| Formula | Case | Theory | Remark | ⁶⁷Zn C_Q [MHz] |
|---|---|---|---|---|
| amorphous InGaZnO4 (cooled at 270 K/ps) | Zn atom (bonded to 5 O at 1.99 to 2.21 Å), defect-free, quenched sample 2 | r2SCAN with semicore states | such values missed their lab check; a learned potential made the glass | -19.7 |